Calculated properties

Crystal & Space group & Case & Theory & Result & measured \\
\hline
Al$_{2}$SeSCl$_{2}$ & Pm, no. 6 & +2.4% uniaxial strain along [010] & GW (G0W0 from HSE06) & onset energy of strong light absorption (abs. coeff. 10/μm) 6.630 eV; reflectance (589 nm) 9.482 %; n(589 nm) 1.890; optical extinction coefficient at a wavelength of 589 nm 0.000; n(193 nm) 2.481; optical extinction coefficient at a wavelength of 193 nm 0.068 & - \\
Sr$_{2}$OTe & P4/nmm, no. 129 & at 2 GPa & r2SCAN meta-GGA & onset energy of strong light absorption (abs. coeff. 10/μm) 3.473 eV; reflectance (589 nm) 16.92 %; n(589 nm) 2.398; optical extinction coefficient at a wavelength of 589 nm 0.000; n(193 nm) 1.907; optical extinction coefficient at a wavelength of 193 nm 1.689 & - \\
Pb$_{5}$GeO$_{8}$ & P$\bar{1}$, no. 2 & - & r2SCAN+rVV10 & onset energy of strong light absorption (abs. coeff. 10/μm) 2.867 eV; reflectance (589 nm) 20.87 %; n(589 nm) 2.682; optical extinction coefficient at a wavelength of 589 nm 0.000; n(193 nm) 1.782; optical extinction coefficient at a wavelength of 193 nm 1.466 & - \\
Pb2Zn2SeTe3 & P-4m2 & on the lattice of Cd2Zn2SeTe3 & PBEsol0 & onset energy of strong light absorption (abs. coeff. 10/μm) 2.369 eV; reflectance (589 nm) 31.44 %; n(589 nm) 3.547; optical extinction coefficient at a wavelength of 589 nm 0.139; n(193 nm) 2.024; optical extinction coefficient at a wavelength of 193 nm 2.573 & - \\
Ba2ZrGeO6 & P4/mmm & - & MS1 & onset energy of strong light absorption (abs. coeff. 10/μm) 4.419 eV; reflectance (589 nm) 14.14 %; n(589 nm) 2.205; optical extinction coefficient at a wavelength of 589 nm 0.000; n(193 nm) 2.036; optical extinction coefficient at a wavelength of 193 nm 0.898 & - \\
Kr & Im-3m & - & GW (G0W0 from HSE06) & onset energy of strong light absorption (abs. coeff. 10/μm) 12.07 eV; reflectance (589 nm) 2.296 %; n(589 nm) 1.357; optical extinction coefficient at a wavelength of 589 nm 0.000; n(193 nm) 1.402; optical extinction coefficient at a wavelength of 193 nm 0.000 & Kr (solid, Fm-3m): refractive index 1.367 (at 589 nm, 67 K) \\
ordered Ba$_{0.25}$Sr$_{0.75}$O$_{2}$ & Pmm2, no. 25 & - & TASK & onset energy of strong light absorption (abs. coeff. 10/μm) 7.350 eV; reflectance (589 nm) 5.278 %; n(589 nm) 1.597; optical extinction coefficient at a wavelength of 589 nm 0.000; n(193 nm) 1.740; optical extinction coefficient at a wavelength of 193 nm 0.007 & - \\
Li2AgF3 & P-3m1 & at 1.5 GPa & r2SCANh & onset energy of strong light absorption (abs. coeff. 10/μm) 5.230 eV; reflectance (589 nm) 6.167 %; n(589 nm) 1.661; optical extinction coefficient at a wavelength of 589 nm 0.000; n(193 nm) 1.763; optical extinction coefficient at a wavelength of 193 nm 0.615 & - \\
β-stannous sulfide & Cmcm, no. 63 & +0.8% uniaxial strain along [010] & HSEsol & onset energy of strong light absorption (abs. coeff. 10/μm) 1.572 eV; reflectance (589 nm) 47.44 %; n(589 nm) 4.999; optical extinction coefficient at a wavelength of 589 nm 1.434; n(193 nm) 1.353; optical extinction coefficient at a wavelength of 193 nm 2.166 & unstrained SnS (orthorhombic): refractive index 3.6 (single crystal, infrared, extrapolated to zero wavelength, excluding lattice and free-carrier parts, infrared reflection) \\
K$_{4}$NaLiB$_{2}$P$_{4}$ & Cm, no. 8 & - & r2SCANh & onset energy of strong light absorption (abs. coeff. 10/μm) 3.125 eV; reflectance (589 nm) 16.88 %; n(589 nm) 2.395; optical extinction coefficient at a wavelength of 589 nm 0.000; n(193 nm) 1.819; optical extinction coefficient at a wavelength of 193 nm 1.175 & - \\
potassium hexafluorotantalate(V) (KTaF$_{6}$) & R$\bar{3}$m, no. 166 & - & DD-r2SCANH & onset energy of strong light absorption (abs. coeff. 10/μm) 12.64 eV; reflectance (589 nm) 2.366 %; n(589 nm) 1.363; optical extinction coefficient at a wavelength of 589 nm 0.000; n(193 nm) 1.405; optical extinction coefficient at a wavelength of 193 nm 0.000 & - \\
Ag$_{2}$HgGeS$_{4}$ & Pmn2$_{1}$, no. 31 & on the lattice of Ag2HgGeSe4 & HSE06 hybrid DFT & onset energy of strong light absorption (abs. coeff. 10/μm) 2.488 eV; reflectance (589 nm) 21.86 %; n(589 nm) 2.704; optical extinction coefficient at a wavelength of 589 nm 0.350; n(193 nm) 2.263; optical extinction coefficient at a wavelength of 193 nm 1.085 & - \\
ordered Sn$_{0.5}$Si$_{2.5}$N$_{4}$ & Pm, no. 6 & +6.75% shear strain between [010] and [001] & GW (G0W0 from r2SCAN) & onset energy of strong light absorption (abs. coeff. 10/μm) 6.096 eV; reflectance (589 nm) 10.79 %; n(589 nm) 1.979; optical extinction coefficient at a wavelength of 589 nm 0.000; n(193 nm) 2.379; optical extinction coefficient at a wavelength of 193 nm 0.212 & - \\
CsLi$_{3}$Ta$_{4}$O$_{12}$ & Im$\bar{3}$, no. 204 & - & HSE06 hybrid DFT & onset energy of strong light absorption (abs. coeff. 10/μm) 4.230 eV; reflectance (589 nm) 15.00 %; n(589 nm) 2.264; optical extinction coefficient at a wavelength of 589 nm 0.000; n(193 nm) 2.336; optical extinction coefficient at a wavelength of 193 nm 1.363 & - \\
BaSc$_{2}$Te$_{4}$O$_{12}$ & P$\bar{1}$, no. 2 & -3.6% uniaxial strain along [100] & HSE06 hybrid DFT & onset energy of strong light absorption (abs. coeff. 10/μm) 5.154 eV; reflectance (589 nm) 10.28 %; n(589 nm) 1.944; optical extinction coefficient at a wavelength of 589 nm 0.000; n(193 nm) 2.422; optical extinction coefficient at a wavelength of 193 nm 0.861 & - \\
Al$_{4}$S$_{2}$Se$_{3}$Te & Pm, no. 6 & - & r2SCAN+D3(BJ) & onset energy of strong light absorption (abs. coeff. 10/μm) 3.057 eV; reflectance (589 nm) 24.25 %; n(589 nm) 2.929; optical extinction coefficient at a wavelength of 589 nm 0.168; n(193 nm) 2.400; optical extinction coefficient at a wavelength of 193 nm 2.315 & - \\
InGaB2As4 & Cm & at 10 GPa & r2SCAN meta-GGA & onset energy of strong light absorption (abs. coeff. 10/μm) 2.542 eV; reflectance (589 nm) 34.30 %; n(589 nm) 3.819; n(193 nm) 1.841; optical extinction coefficient at a wavelength of 193 nm 3.069 & - \\
NaGaW2O8 & P-3m1 & - & r2SCAN meta-GGA & onset energy of strong light absorption (abs. coeff. 10/μm) 5.247 eV; reflectance (589 nm) 10.57 %; n(589 nm) 1.963; optical extinction coefficient at a wavelength of 589 nm 0.000; n(193 nm) 2.025; optical extinction coefficient at a wavelength of 193 nm 0.953 & - \\
K3Ag3SbAs & R3m & at 4.5 GPa & r2SCAN meta-GGA & onset energy of strong light absorption (abs. coeff. 10/μm) 1.823 eV; reflectance (589 nm) 40.47 %; n(589 nm) 4.259; optical extinction coefficient at a wavelength of 589 nm 0.980; n(193 nm) 1.124; optical extinction coefficient at a wavelength of 193 nm 1.286 & - \\
Ag6Si2O7 & P2/c & +3% uniaxial strain along [010], other dimensions held & GW (G0W0 from PBEsol) & onset energy of strong light absorption (abs. coeff. 10/μm) 2.669 eV; reflectance (589 nm) 17.10 %; n(589 nm) 2.403; optical extinction coefficient at a wavelength of 589 nm 0.119; n(193 nm) 2.026; optical extinction coefficient at a wavelength of 193 nm 0.836 & - \\
SrPbSn$_{2}$O$_{6}$ & I$\bar{4}$2m, no. 121 & +3% biaxial strain in the (100) plane & r2SCAN meta-GGA & onset energy of strong light absorption (abs. coeff. 10/μm) 3.773 eV; reflectance (589 nm) 15.75 %; n(589 nm) 2.316; optical extinction coefficient at a wavelength of 589 nm 0.000; n(193 nm) 2.200; optical extinction coefficient at a wavelength of 193 nm 1.073 & - \\
TeSe2 & P41212 & - & GGA-PBEsol & onset energy of strong light absorption (abs. coeff. 10/μm) 0.993 eV; reflectance (589 nm) 61.40 %; n(589 nm) 4.138; optical extinction coefficient at a wavelength of 589 nm 4.060; n(193 nm) 1.291; optical extinction coefficient at a wavelength of 193 nm 1.278 & - \\
MgLi$_{2}$SiSe$_{4}$ & I$\bar{4}$2m, no. 121 & - & HSEsol & onset energy of strong light absorption (abs. coeff. 10/μm) 4.207 eV; reflectance (589 nm) 14.79 %; n(589 nm) 2.249; optical extinction coefficient at a wavelength of 589 nm 0.000; n(193 nm) 2.449; optical extinction coefficient at a wavelength of 193 nm 1.417 & - \\
alpha-PbO2-type tin(IV) oxide & Pbcn, no. 60 & - & SOGGA & onset energy of strong light absorption (abs. coeff. 10/μm) 3.446 eV; reflectance (589 nm) 15.53 %; n(589 nm) 2.288; optical extinction coefficient at a wavelength of 589 nm 0.150; n(193 nm) 2.225; optical extinction coefficient at a wavelength of 193 nm 0.717 & SnO2 (tetragonal, P42/mnm): refractive index 1.996 (at 589 nm) \\
ZnInAsSe & R3m, no. 160 & - & HSEsol & onset energy of strong light absorption (abs. coeff. 10/μm) 2.417 eV; reflectance (589 nm) 28.42 %; n(589 nm) 3.257; optical extinction coefficient at a wavelength of 589 nm 0.277; n(193 nm) 1.644; optical extinction coefficient at a wavelength of 193 nm 2.033 & - \\
ZnSb$_{2}$SeSCl$_{2}$ & Cm, no. 8 & on the lattice of HgSb2SeSCl2 & r2SCANh & onset energy of strong light absorption (abs. coeff. 10/μm) 1.606 eV; reflectance (589 nm) 34.47 %; n(589 nm) 2.975; optical extinction coefficient at a wavelength of 589 nm 1.535; n(193 nm) 1.283; optical extinction coefficient at a wavelength of 193 nm 2.272 & - \\
cadmium tin diphosphide (CdSnP$_{2}$) & P$\bar{4}$m2, no. 115 & - & HSE06 hybrid DFT & onset energy of strong light absorption (abs. coeff. 10/μm) 1.860 eV; reflectance (589 nm) 30.86 %; n(589 nm) 3.341; optical extinction coefficient at a wavelength of 589 nm 0.696; n(193 nm) 1.795; optical extinction coefficient at a wavelength of 193 nm 2.601 & CdSnP2 (chalcopyrite, I-42d): refractive index 3.1 (at 1600 nm) \\
elemental nitrogen (N) & C222$_{1}$, no. 20 & at 0.5 GPa & r2SCAN+D3(BJ) & onset energy of strong light absorption (abs. coeff. 10/μm) 8.376 eV; reflectance (589 nm) 3.375 %; n(589 nm) 1.450; optical extinction coefficient at a wavelength of 589 nm 0.000; n(193 nm) 1.603; optical extinction coefficient at a wavelength of 193 nm 0.000 & N2 (solid) at ambient pressure: refractive index 1.22 (at 488 nm, 60 K) \\
CuAu-ordered CuInS2 & P-4m2 & -0.8% biaxial strain in the (001) plane & rMS-RPBEl & onset energy of strong light absorption (abs. coeff. 10/μm) 1.730 eV; reflectance (589 nm) 25.81 %; n(589 nm) 2.815; optical extinction coefficient at a wavelength of 589 nm 0.789; n(193 nm) 1.924; optical extinction coefficient at a wavelength of 193 nm 1.713 & unstrained CuInS2 (chalcopyrite, I-42d): refractive index 2.6 \\
scheelite-type lutetium vanadate & I4$_{1}$/a, no. 88 & +3% uniaxial strain along [110] & HSE06 hybrid DFT & onset energy of strong light absorption (abs. coeff. 10/μm) 4.527 eV; reflectance (589 nm) 15.23 %; n(589 nm) 2.280; optical extinction coefficient at a wavelength of 589 nm 0.000; n(193 nm) 2.264; optical extinction coefficient at a wavelength of 193 nm 1.050 & - \\
TiPtO$_{4}$ & Imm2, no. 44 & - & r2SCAN+D3(BJ) & onset energy of strong light absorption (abs. coeff. 10/μm) 2.237 eV; reflectance (589 nm) 29.86 %; n(589 nm) 3.369; optical extinction coefficient at a wavelength of 589 nm 0.355; n(193 nm) 1.979; optical extinction coefficient at a wavelength of 193 nm 1.847 & - \\
thortveitite-type magnesium diarsenate & - & -1% uniaxial strain along [010] & HSE06 hybrid DFT & onset energy of strong light absorption (abs. coeff. 10/μm) 6.552 eV; reflectance (589 nm) 6.726 %; n(589 nm) 1.700; optical extinction coefficient at a wavelength of 589 nm 0.000; n(193 nm) 2.030; optical extinction coefficient at a wavelength of 193 nm 0.126 & - \\